DFT results

ZrMoSe$_3$Te in P3m1, #156 by r²SCAN (remark: doubtful: it includes the strain energy of another functional's geometry) → E$_f$ -0.89 eV per atom
Sn2CSi in P-6m2 by LDA → E$_f$ 0.73 eV per atom
V$_4$C$_3$ in Cmmm, #65 by vdW-DF-cx (remark: doubtful: it includes the strain energy of another functional's geometry) → E$_f$ -0.57 eV per atom
Be2Zn3Se5 in R3m by r²SCAN → E$_f$ -0.84 eV per atom
CdSnGe2O6 in R3 by MACE-MPA-0 (machine-learned potential) (remark: doubtful: it includes the strain energy of another functional's geometry) → E$_f$ -1.55 eV per atom
ordered Sc$_{0.2}$In$_{0.6}$Ga$_{0.2}$N in R3m, #160 by PET-OMAD-S (machine-learned potential) → E$_f$ -0.43 eV per atom
ordered Cd$_{0.6}$Zn$_{0.4}$Se$_{0.8}$Te$_{0.2}$ in Cm, #8 by vdW-DF3-opt1 (remark: doubtful: it includes the strain energy of another functional's geometry) → E$_f$ -0.54 eV per atom
Cs$_3$AgBr$_2$ in I4/mmm, #139 by r²SCAN → E$_f$ -1.35 eV per atom
ordered Hf$_{0.25}$Ti$_{0.75}$NBr in Pm, #6 by r²SCAN+D3(BJ) → E$_f$ -1.75 eV per atom
YScInN$_3$ in P3m1, #156 by LAK (remark: doubtful: it includes the strain energy of another functional's geometry) → E$_f$ -1.28 eV per atom
CaZrH$_6$ in Fm$\bar{3}$m, #225 by RPA@r²SCAN → E$_f$ -0.03 eV per atom
ordered Sr$_{0.5}$Ca$_{0.5}$PtGeSi$_2$ in Amm2, #38 by optB88-vdW → E$_f$ -0.60 eV per atom
Cs$_2$AuF in R$\bar{3}$m, #166 by WC → E$_f$ -1.37 eV per atom
Ta3Mn3Ir3AlTl2 in Imm2 by PBEsol → E$_f$ -0.10 eV per atom
CuAlGaO$_4$ in Imma, #74 by SOGGA → E$_f$ -1.88 eV per atom
CdYZn$_4$ in P6/mmm, #191 by MS2 → E$_f$ -0.27 eV per atom
Y$_2$B$_3$C in Imm2, #44 by r²SCAN → E$_f$ -0.54 eV per atom
ZrMoNbN3 in P3m1 by RPA@r²SCAN → E$_f$ -0.99 eV per atom
calcium ferrite-type SrSc$_2$O$_4$ by SevenNet-l3i5 (machine-learned potential) → E$_f$ -3.35 eV per atom
GePb$_3$C$_3$Sn in Cm, #8 by PBEsol → E$_f$ 1.14 eV per atom
LaCuAlSi$_2$ in I4mm, #107 by PBEsol → E$_f$ -0.50 eV per atom
ordered GaP$_{0.75}$As$_{0.25}$ in Amm2, #38 by r²SCAN → E$_f$ -0.50 eV per atom
Ag$_2$CdPbSe$_2$Te$_2$ in Fmm2, #42 by PBEsol → E$_f$ -0.14 eV per atom
ZrAu$_3$ in P6$_3$/mmc, #194 by r²SCAN-L → E$_f$ -0.39 eV per atom
ordered Ba$_2$ZnSb$_{1.5}$P$_{0.5}$ in Cm, #8 by HSE06 → E$_f$ -1.02 eV per atom
CdSnPAs in Cc, #9 by PBEsol → E$_f$ -0.09 eV per atom
Au$_3$Ag$_2$In in P$\bar{6}$m2, #187 by r²SCAN (remark: doubtful: it includes the strain energy of another functional's geometry) → E$_f$ 0.02 eV per atom
LiNbOsPb in F$\bar{4}$3m, #216 by MS2 → E$_f$ -0.04 eV per atom
FrRb2Ag3As2 in R-3m by PET-MAD-S 1.6 (machine-learned potential) → E$_f$ -0.42 eV per atom
NaAcPb2S4 in I4/mmm by r²SCAN → E$_f$ -1.42 eV per atom
NbW$_2$Mo$_2$C$_5$ in P3m1, #156 by MACE-MPA-0 (machine-learned potential) → E$_f$ -0.12 eV per atom
ordered Sc$_{0.5}$In$_{0.25}$Al$_{0.25}$N in R3m, #160 by optB88-vdW (remark: doubtful: it includes the strain energy of another functional's geometry) → E$_f$ -1.34 eV per atom